First-principles data

Formula, Space group, System, Theory, Result, experimental value
trigonal K2NaRhH6, "P-3m1, no. 164", "neutral K self-interstitial, supercell of 30 atoms", HSE06, calculated largest energy gap near the Fermi level 4.119 eV; calculated gap between the highest occupied and lowest unoccupied levels 0.000 eV, -
monoclinic LaY5N6, "C2/m, no. 12", -, PBE0, calculated largest energy gap near the Fermi level 1.705 eV; calculated gap between the highest occupied and lowest unoccupied levels 1.705 eV, -
tetragonal Y2VPO8, "I-4m2, no. 119", "N substituting for O (next to 1 P), 1-in-24 replacement", HSE06, calculated largest energy gap near the Fermi level 2.561 eV; calculated gap between the highest occupied and lowest unoccupied levels 2.561 eV; net magnetic moment of the simulation cell (spin only) 1 μB; largest atomic spin magnetic moment 0.570 μB, -
Mg2AgInTe4, I-42m, "Cd substituting for In, 1 in 5", AM05, calculated largest energy gap near the Fermi level 1.143 eV; calculated gap between the highest occupied and lowest unoccupied levels 0.000 eV, -
Sn3Si4Ge7, Imm2, -, r²SCANh, calculated largest energy gap near the Fermi level 0.619 eV; calculated gap between the highest occupied and lowest unoccupied levels 0.619 eV, -
cubic AlB3N4, "P-43m, no. 215", -, MN15, calculated largest energy gap near the Fermi level 6.620 eV; calculated gap between the highest occupied and lowest unoccupied levels 6.620 eV, -
rhombohedral CaZnSbH, "R3m, no. 160", -, r²SCAN, calculated largest energy gap near the Fermi level 0.531 eV; calculated gap between the highest occupied and lowest unoccupied levels 0.531 eV, -
rhombohedral magnesium telluride, "R-3m, no. 166", -, DSH, calculated largest energy gap near the Fermi level 3.375 eV; calculated gap between the highest occupied and lowest unoccupied levels 3.375 eV, MgTe (phase not stated): band gap 3.5 eV (approximate value)